With a mean-field microkinetic model on rev-vdW-DF2 (worse than guessing on published processes), we obtain for thermal ALD of Co on Co(0001) from Co(iPr-amd)2, then O2, then CH3OH (doses: 10 Pa for 2 s then 100 Pa for 10 s then 100 Pa for 10 s, with 5 s purges, iPr-amd: N,N'-diisopropylacetamidinate) (remark: this model missed its lab check; may miss an oxide, with no Hubbard U; the precursor already loosens a ligand as it lands; the model has no sink for the precursor's carbon, so any that stays limits growth; saturation is unsure, as dense layers rebuild the surface; no growth of Co, with solid Co3O4 favoured; that may be false, as this functional puts deposition too far uphill) a net Co GPC at 100 °C of 0.00 atoms/nm².
With r²SCAN on r²SCAN+rVV10 geometries, we obtain for a surface Hf atom (bonded to 6 O, and to O of the adsorbate; 1.6 Å below the adsorbate-free surface's top heavy atom) beside the adsorbed product of the step O-H* + O-Zr(OH)3* → (O)2Zr(OH)2* + H2O (earlier: ZrCl4 binds at O-H and loses Cl as HCl, then H2O replaces the grafted group's Cl with OH, releasing HCl (three times)) on hydroxylated monoclinic HfO2(-111), with 2.3 terminal OH and 2.3 bridging OH per nm² (coverage 0.76 per nm²) (remark: the product may have lower forms) a ground-state Bader charge of Hf of 2.65 e and a final-state Bader charge of Hf, including the core-hole charge of 2.79 e.